Simulation summary

crystal  system  theory  remark  result
vacancy-compensated Ba-doped ZrO₂ (monoclinic, P21/c) with 6.25% Ba on cation sites and 3.12% vacancies on O sites  zero pressure, one Zr₃₀Ba₂O₆₂ SQS  r2SCAN+rVV10  -  mass density 5.865 g cm⁻³; effective polar-mode frequency 333 cm⁻¹
amorphous phase of In-Ga-Zn-O with 2:2:1 cation stoichiometry  O atom (bonded to 3 In and 1 Ga; 3.79 Å from the defect) at interstitial H (charge -1; as H on metal; nearest metals Zn at 1.9 Å, In at 1.9 Å, In at 2.1 Å, In at 3.2 Å and In at 3.3 Å)  r2SCAN  not checked against measurements; a learned potential made the glass; usually not the lowest form at this charge; without the cell's charged background, about 0.2 eV higher per unit of positive charge; with the core hole its sign may differ  ΔE_B(O 1s, initial state) with respect to the pristine-film O average 0.39 eV; initial-state ΔBE(O 1s) vs. the same atom without the defect -0.13 eV
gaseous Se(NH2)  name: amidoselenium  ωB97M-V//ωB97X-D3(BJ)  not checked against measurements; spin-contaminated  vertical ionisation energy (VIE) 8.64 eV; adiabatic ionisation potential (AIP) 8.53 eV
tin-alloyed rutile TiO₂ containing 1 Sn in place of Ti per 8 formula units  (110)-oriented film under -2% epitaxial strain, C2/m symmetry, axes of the ideal rutile cell, a ≤ b  LDA  the same calculation in PBEsol on the r2SCAN+rVV10 structure missed its lab check  ε_∞,aa 6.67; high-frequency relative permittivity ε_∞ in the b direction 6.67; ε^∞_cc 7.81